Zr2Te3Cl8 (space group C2); HSE06+D3; magnetic moment: 0.00 μB/atom